Simulation summary

Ba4Co (Pm-3m) by LDA → bulk elastic modulus 24 GPa
Mg2CoAl (P63/mmc), lattice parameters set to Mg2PtAl values by HISS → bulk elastic modulus 55 GPa